Computed values

## second transition state in the aqueous cleavage of the Zr-N bond of Zr(OH)3-NH2 (a cluster model of the oxidised surface of a nitride of Zr) by HCl, 3 further explicit waters, etchant at 1 mol/L, its parts already together, a path on which the metal first binds the new group; at this point: Zr-N breaks
B3LYP-D4/C-PCM results
Zr-N distance (bond to the leaving group): 3.206 Å
magnitude of the imaginary frequency: 86 cm-1

## gaseous Zr(NMe2)
PBE0-D3(BJ) results
remark: a ground state's spin is unsure
Zr-N distance (centre to ligand): 1.971 Å
intrinsic atomic orbital charge on the central Zr: 0.18 e
Bader charge on the central Zr: 0.53 e

## gaseous Zr(NMe2)3(OEt)
PBE0-D3(BJ) results
Zr-N distance (centre to ligand): 2.045 Å
Zr-O distance (centre to ligand): 1.946 Å
intrinsic atomic orbital charge on the central Zr: 1.43 e
Bader charge on the central Zr: 2.45 e

## gaseous Zr(NHMe)(OMe)3⁺, doublet, cation of: trimethoxo(methylamido)zirconium
ωB97X-D3(BJ) results
Zr-N distance: 2.287 Å
Zr-O distance (center to ligand): 1.893 Å
smallest N-Zr-O angle: 102 degrees
largest N-Zr-O angle: 105 degrees
smallest O-Zr-O angle: 114 degrees
largest O-Zr-O angle: 115 degrees

## gaseous Zr(NMe2)(OiPr)3
PBE0-D3(BJ) results
Zr-N distance (centre to ligand): 2.043 Å
Zr-O distance (centre to ligand): 1.939 Å
intrinsic atomic orbital charge on the central Zr: 1.54 e
Bader charge on the central Zr: 2.57 e

## transition state of the gas-phase reaction Zr(N(CH3)2)4 + Si(NH2)4 → Zr(NHSi(NH2)3)(N(CH3)2)3 + HN(CH3)2, singlet path; second reactant: a molecular model of an amino group; surface modeled: silicon nitride
ωB97X-D3(BJ) results
remark: another of the model's groups binds in the highest saddle, which may lie too low
Zr-N distance (breaking bond): 2.35 Å
Zr-N Mayer bond order (breaking bond): 0.47
H-N distance (breaking bond): 1.21 Å
H-N Mayer bond order (breaking bond): 0.53
Zr-N distance (forming bond): 2.42 Å
Zr-N Mayer bond order (forming bond): 0.41

## the intermediate in the aqueous cleavage of the Zr-N bond of ZrF3-NHZr(OH)3 (a cluster model of the oxidised surface of a nitride of Zr) by HCl, 3 further explicit waters, etchant at 1 mol/L, its parts already together, a path on which the metal first binds the new group; at this point: with the bond whole and a new group other than water on the metal
B3LYP-D4/C-PCM results
Zr-N distance (bond to the leaving group): 2.259 Å

## first transition state in the aqueous cleavage of the Zr-N bond of Zr(OH)3-NHZr(OH)3 (a cluster model of the oxidised surface of a nitride of Zr) by H3PO4, 3 further explicit waters, etchant at 1 mol/L, a path on which the metal first binds the new group; at this point: Zr-O forms
B3LYP-D4/C-PCM results
Zr-N distance (bond to the leaving group): 2.230 Å
magnitude of the imaginary frequency: 77 cm-1
Zr-O distance (forming bond): 3.181 Å
angle between the forming bond and the bond to the leaving group: 74 degrees

## gaseous Zr(NMe2)(OH)⁺, doublet, cation of: (dimethylamido)(hydroxo)zirconium
ωB97X-D3(BJ) results
Zr-N distance: 1.929 Å
Zr-O distance: 1.861 Å
N-Zr-O angle: 106 degrees

## gaseous Zr(NMe2)3(OMe)
PBE0-D3(BJ) results
Zr-N distance (centre to ligand): 2.045 Å
Zr-O distance (centre to ligand): 1.944 Å
intrinsic atomic orbital charge on the central Zr: 1.44 e
Bader charge on the central Zr: 2.45 e

## gaseous Zr(NH2)2⁻, doublet, anion of: diamidozirconium
ωB97X-D3(BJ) results
Zr-N distance (center to ligand): 2.070 Å
N-Zr-N angle: 136 degrees

## first transition state in the aqueous cleavage of the Zr-N bond of ZrF3-NHZr(OH)3 (a cluster model of the oxidised surface of a nitride of Zr) by HF, 3 further explicit waters, etchant at 1 mol/L, a path on which the metal first binds the new group; at this point: Zr-F forms
B3LYP-D4/C-PCM results
Zr-N distance (bond to the leaving group): 2.261 Å
magnitude of the imaginary frequency: 131 cm-1
Zr-F distance (forming bond): 2.941 Å
angle between the forming bond and the bond to the leaving group: 75 degrees